Simulation summary

SCAN predicts that MnNiSb2 in P-3m1 (remark: not the ground state) has a net moment of 1.04 μB/atom.

SevenNet-l3i5 (machine-learned potential) gives Cr4ZrSe8 in P-3m1 a shear modulus (Hill average) of 28.41 GPa, a Young's modulus (Hill average) of 72.04 GPa, an elastic constant C11 of 96.08 GPa, an elastic constant C12 of 39.53 GPa, an elastic constant C13 of 30.69 GPa and an elastic constant C33 of 76.55 GPa.

HSE06 gives Cd5S2Se2Te in P1 (remark: doubtful: it includes the strain energy of another functional's geometry) an energy of formation of -0.56 eV/atom.

r2SCAN+D3(BJ) predicts that C13H10N4O5 in C2 (+3% biaxial strain in (010), no Poisson relaxation) has a computed smallest direct gap of 2.207 eV.

SevenNet-0 (machine-learned potential) predicts that FeRuAu2O8 in I-4 (remark: doubtful: it relaxed to a cell whose proportions differ from the given one's by over 8%) has a lowest optical phonon at the zone centre (negative if imaginary) of 48.44 cm⁻¹.

r2SCAN gives FeIr2Zn in R-3m (all spins aligned parallel) a net moment of 0.91 μB/atom.

HSE06 predicts that GdAgOSe in P4/nmm has a computed band gap of 2.08 eV.

PET-MAD-S 1.6 (machine-learned potential) predicts that CsTlF2 in Amm2 has an energy of formation of -2.35 eV/atom.

SG4 predicts that Sr3Ag4Si2 in C2/m (on the lattice of Sr3Zn4Si2) has a density of states within about 0.2 eV of the Fermi level of 0.408 states/eV per atom.

HSE06 gives La2FeGaC in P4/mmm (remark: doubtful; without LO-TO splitting) a top optical phonon of 601 cm-1.

r2SCAN predicts that Hf2TiRu in P4/mmm has a density of states within about 0.2 eV of the Fermi level of 1.181 states/eV per atom, a mean Fermi velocity of 3.026 10⁵ m/s, a shear modulus (Hill average) of 67.19 GPa, a Young's modulus (Hill average) of 174.4 GPa, an elastic constant C11 of 268.0 GPa and an elastic constant C12 of 81.97 GPa.

r2SCAN gives La2Ni2O5 in C2/c (pressurized to 4 GPa) a change in volume of -2.782 %.

r2SCAN gives pyrite-type GeN2 (-3% strain along [111], no Poisson relaxation) a median energy of the optical transitions of 9.162 eV, an energy relative to the unstrained cell of 16.78 meV/atom and a uniaxial stress, positive in tension of -20.63 GPa.

LDA gives normal spinel Mg2TiO4 a volume of 10.2 Å³/atom.

PBEsol predicts that Na2InBiBr6 in R3 has an elastic constant C13 of 13.92 GPa, an elastic constant C33 of 22.07 GPa, an elastic constant C44 of 6.98 GPa, a Poisson's ratio (Hill average) of 0.367, a longitudinal speed of sound in a polycrystal of 2.343 km/s and a transverse speed of sound in a polycrystal of 1.075 km/s.

HSE06 gives AlBNP in C2/m (pressurized to 5 GPa) a computed smallest direct gap of 2.344 eV and a hole mass (harmonic mean over directions) of 0.603 m_e.

PET-MAD-S 1.6 (machine-learned potential) predicts that BaAgN in C2/c (uniaxial strain ∥ [010]: +2.4%) has an energy relative to the unstrained cell of 2.285 meV/atom and a uniaxial stress, positive in tension of 1.370 GPa.

PET-OMat-S (machine-learned potential) predicts that Hf2TiPd2Ni2Sb4 in Pm has a shear modulus (Hill average) of 27.44 GPa, a Young's modulus (Hill average) of 75.52 GPa, a Poisson's ratio (Hill average) of 0.376, a longitudinal speed of sound in a polycrystal of 3.825 km/s, a transverse speed of sound in a polycrystal of 1.703 km/s and an elastic Debye temperature of 212.5 K.

Experimentally, InSb (F-43m) has a bulk modulus of 46.9 GPa (298 K, from single-crystal elastic constants). LDA gives zinc-blende InSb a bulk modulus of 48 GPa.

PET-MAD-S 1.6 (machine-learned potential) gives Rb2CdPb in Cmcm an energy of formation of -0.26 eV/atom.

AM05 predicts that RbMg2Zn2As3 in P-4m2 has a computed band gap of 0.93 eV.

HSE06 gives Tl2GeClBr5 in I4mm (remark: doubtful) a hole mass (harmonic mean over directions) of 1.206 m_e.

PET-OMAD-S+D3(BJ) (machine-learned potential) predicts that Hf3PtSe8 in P1 (ordered P1 structure) (remark: doubtful: a label or description may not fit the structure that was computed) has an energy of formation of -1.00 eV/atom.

As measured, unstrained Mg2Ge (antifluorite, Fm-3m) has a band gap of 0.54 eV (298 K). MN12-SX predicts that antifluorite Mg2Ge in Fm-3m (+2% biaxial strain in (111), no Poisson relaxation) has a computed band gap of 0.66 eV.

PET-OMAD-S (machine-learned potential) gives Sn5Mg2Se3Te4 in Imm2 a volume of 27.5 Å³/atom.

PBEsol predicts that MnFe6Al5 in Cmmm has a lattice constant a of 4.000 Å, a lattice constant b of 12.00 Å, a lattice constant c of 5.651 Å, a density of 6.429 g/cm³, a mean distance to the nearest neighbour of 2.429 Å and a shortest distance from Mn to its first shell of neighbours of 2.422 Å.

WC predicts that LaLiCdAs2 in P3m1 ((0001) biaxial strain, ε = -0.75%) has a hole mass (harmonic mean over directions) of 0.230 m_e.

SG4 gives In3Al2P2N2As in Pm a volume of 19.2 Å³/atom.

r2SCAN gives SrLaF5 in P4/mmm a hole mass (harmonic mean over directions) of 2.706 m_e.

PET-OMat-S (machine-learned potential) predicts that TiTa4Fe5 in P4/mmm has an elastic constant C44 of 62.93 GPa, a Poisson's ratio (Hill average) of 0.354, a longitudinal speed of sound in a polycrystal of 4.789 km/s, a transverse speed of sound in a polycrystal of 2.277 km/s and an elastic Debye temperature of 315.7 K.

mBJ gives Ag2SiTe3 in Cc a mean electron mass of 0.17 m_e.

PBEsol predicts that Ba2Cu2Cd2O5 in C2/m (remark: without LO-TO splitting) has a top optical phonon of 519 cm-1.